{"compound": "1T-ZrSe2", "space_group": "P-3m1", "method": "rev-vdW-DF2", "average volume per atom [A^3/atom]": 25.1}
{"compound": "ordered Mg0.5Hg0.25Zn0.25S", "space_group": "Pmn2_1", "method": "r2SCAN", "modulus of rigidity (G) [GPa]": 22, "modulus of elasticity in tension [GPa]": 59}
{"compound": "Cu2Al3", "space_group": "P-3m1", "method": "G0W0 from r2SCAN", "G0W0 electron lifetime at 2 eV [fs]": 11.7, "G₀W₀ IMFP for 2 eV electrons [nm]": 14.0, "G₀W₀ IMFP for 5 eV electrons [nm]": 3.4, "quasihole lifetime at 2 eV from one-shot GW [fs]": 16.8, "G0W0 hole inelastic mean free path at 2 eV [nm]": 15.3}
{"compound": "GeMoO4", "space_group": "I4_1md", "method": "r2SCAN", "inverse absorption coefficient α⁻¹ at 30.4 nm from time-dependent density functional theory [nm]": 11.4, "inverse absorption coefficient α⁻¹ at 58.4 nm from time-dependent density functional theory [nm]": 6.1, "reflectivity at 30.4 nm (TDDFT) [%]": 1.7, "reflectivity at 58.4 nm (TDDFT) [%]": 16.8}
{"compound": "PtIn6Ge2O9", "space_group": "Fm-3m", "method": "r2SCAN", "bulk modulus K [GPa]": 140}
{"compound": "La2Rh4Zn3", "space_group": "R-3m", "method": "r2SCAN", "average volume per atom [A^3/atom]": 18.1}
{"compound": "RbAuTe(11-24)", "space_group": "P6_3/mmc", "method": "r2SCAN+rVV10", "VBM depth below vacuum [eV]": 3.81}
{"compound": "NiHf2N2(110)", "space_group": "I4/mmm", "system": "spin polarization neglected", "method": "r2SCAN", "surface energy per unit area [J/m2]": 1.80}
{"compound": "Ti8C3N4", "space_group": "C2/m", "system": "spin-orbit: if heavy", "method": "r2SCAN", "ρ(300 K) for 8 nm × 8 nm wire (r2SCAN, SOC-corrected where applicable) [μΩ·cm]": 40.8}
{"compound": "Li5NCl2", "space_group": "R-3m", "method": "rev-vdW-DF2", "ρ_calc [g/cm^3]": 1.84, "E_hull (compound itself excluded from the hull) [meV atom⁻¹]": 0}
{"compound": "CaNiSi2", "space_group": "Cmcm", "method": "r2SCAN", "average volume per atom [A^3/atom]": 16.7}
{"compound": "EuTm2O4", "space_group": "Pnma", "method": "harmonic phonons in HSE06 (as a correction to r2SCAN's, with PBEsol+U's Born charges)", "1D u_rms (O, 298 K, HSE06) [Å]": 0.078, "average O phonon frequency (HSE06) [cm⁻¹]": 386}
{"compound": "CaBi2", "space_group": "Cmcm", "system": "(021) surface", "method": "r2SCAN+rVV10", "surface energy per unit area [J/m2]": 0.59}
{"compound": "CaInBr3", "space_group": "Cmcm", "method": "r2SCAN", "average volume per atom [A^3/atom]": 32.8}
{"compound": "B2 ZrCo", "method": "r2SCAN, from the optical spectrum", "plasma frequency of the conduction electrons [eV]": 5.13}
{"compound": "RuMo2Se4", "space_group": "P-1", "method": "DD-r2SCANH with spin-orbit coupling", "minimum direct energy gap less the fundamental gap with the dielectric-dependent hybrid DD-r²SCANH [eV]": 0.00}
{"compound": "ordered Na0.75Li0.25GaSi2O6", "space_group": "P2", "method": "HSE06", "net spin moment [Bohr magnetons per atom]": 0.00}
{"compound": "La2SnO5(210)", "space_group": "Pnma", "method": "r2SCAN", "surface energy per unit area [J/m2]": 0.77}
{"compound": "LaCd2", "space_group": "P6/mmm", "method": "PBEsol", "net spin moment [Bohr magnetons per atom]": 0.00}
{"compound": "lacunar spinel GaMo4Se8", "method": "r2SCAN", "calculated band gap [eV]": 0.29}
{"compound": "LiMg2InTe4", "space_group": "I-42m", "method": "r2SCAN+rVV10", "highest principal lattice thermal conductivity (LTC) at 300 K from an r2SCAN phonon BTE calculation [W/m·K]": 6.63}
{"compound": "Gd7Ni2Te2(011)", "space_group": "Imm2", "method": "r2SCAN", "surface energy per unit area [J/m2]": 0.72}
{"compound": "Bi3S4", "space_group": "R-3m", "method": "r2SCAN, from the optical spectrum", "plasma frequency of the conduction electrons [eV]": 2.88}
{"compound": "PbCu2CdTe3S(11-2)", "space_group": "Cm", "method": "r2SCAN+rVV10", "surface energy per unit area [J/m2]": 0.45}